Calculated properties

- NiAl (110) surface, no adsorbates, etch step XeF2(g) → F (on 1 Al) + XeF (on 1 Ni) (XeF2 breaking its Xe-F bond), surface unit cell of 0.92 nm²: rev-vdW-DF2//r²SCAN+rVV10 (remark: not checked against measurements) reaction energy from the separated reactants to the product -2.56 eV
- surface reaction BBB* → B2* + B* on the Si-terminated IrSi(011) surface (axes b < a < c): r²SCAN+rVV10//rev-vdW-DF2 (remark: not checked against measurements) energy change of the surface reaction, each species adsorbed on its own 0.38 eV
- the reaction CH3CH2CH2CH3* → CH3CH2CH2CH2* + H* on Al-terminated RuAl(100): r²SCAN+rVV10//rev-vdW-DF2 (remark: not checked against measurements) energy change of the surface reaction, each species adsorbed on its own 0.33 eV
- Al(CH3)2Br* dissociation into Al(CH3)Br* and CH3* on Mo(321): r²SCAN+rVV10//rev-vdW-DF2 (remark: this method puts whole depositions too far uphill) energy change of the surface reaction, each species adsorbed on its own -0.59 eV
- CH2NH2* → CH2NH* + H* on Ru(10-15): rev-vdW-DF2 (remark: not checked against measurements) energy change of the surface reaction, each species adsorbed on its own -0.28 eV
- H-terminated Si(110) (one H per top-layer Si atom), reaction Si-H* + SiH3Cl → Si-SiH3* + HCl, 1.25 nm² surface unit cell: optB88-vdW//r²SCAN+rVV10 (remark: not checked against measurements) energy of the adsorbed products relative to the separated reactants 0.48 eV, overall energy change of reaction from isolated reactants to isolated products 0.67 eV, energy required to desorb the gaseous product 0.19 eV
- Cu(100) + 1.0 Br nm⁻² (terrace), etch step *CuBr + *Br → CuBr2(g) (the Cu is an adatom, and takes Br from the terrace), surface unit cell of 1.01 nm²: r²SCAN+rVV10 (remark: not checked against measurements) ΔE to the adsorbed final state, prior to desorption 0.09 eV
- amorphous HfO2 surface bearing 6.7 OH groups per nm², reaction O-H* + Hf(MeCp)2Me(OMe) → O-Hf(MeCp)2Me* + MeOH (Hf(MeCp)2Me(OMe) = methoxo(methyl)bis(methylcyclopentadienyl)hafnium) at a full inhibitor layer of acetylacetone (enol) (bound by Hacac + OH* → C5H7O2* + H2O; 3.3 per nm²), less one molecule per cell,, 1.19 nm² surface unit cell: rev-vdW-DF2//r²SCAN+rVV10 (remark: not checked against measurements; a surface atom is drawn up, over an unknown barrier; one patch of a glass that a learned potential made) overall energy change of reaction from isolated reactants to isolated products 0.76 eV
- RhCl2* + H* → RhCl* + HCl* step on the (110) surface of RhAl with mixed Al/Rh termination: optB88-vdW//rev-vdW-DF2 (remark: this method puts whole depositions too far uphill) energy change of the surface reaction, each species adsorbed on its own 1.64 eV
- amorphous Ta2O5 surface bearing 4.7 OH groups per nm², reaction Ru(tmm)(CO)3 → Ru(tmm)(CO)2* + CO (Ru(tmm)(CO)3 = tricarbonyl(trimethylenemethane)ruthenium) at a full inhibitor layer of acetylacetone (enol) (bound by Hacac + OH* → C5H7O2* + H2O; 3.1 per nm²), less one molecule per cell,, 1.27 nm² surface unit cell: ωB97M-V//r²SCAN+rVV10 (remark: not checked against measurements; one patch of a glass that a learned potential made; the slab has a lower form) energy of the adsorbed products relative to the separated reactants 0.19 eV, overall energy change of reaction from isolated reactants to isolated products 0.35 eV
- CHCHCHCHCCHC* dissociation into CHCHCCHC* and C2H2* on Rh(111): r²SCAN+rVV10//rev-vdW-DF2 (remark: not checked against measurements; the slab's lower magnetic state isn't used) energy change of the surface reaction, each species adsorbed on its own 0.24 eV
- dissociation of adsorbed PH3 into adsorbed PH2 and H on Mo/N-terminated β-Mo2N(001): r²SCAN+rVV10//rev-vdW-DF2 (remark: not checked against measurements) energy change of the surface reaction, each species adsorbed on its own -0.98 eV